At the rev-vdW-DF2 level, the Ba_{Sr} defect in SrMg2Pd (space group Cmcm, orthorhombic) (1 in 8) shows a density of states within about 0.4 eV of the Fermi level of 0.536 states/eV per atom.
At the SOGGA level, a (001) film of TiZnBi (about 14 Å thick ({001} on the underlying tetragonal axes), with Sn for the outermost Bi) shows a work function of 4.23 eV.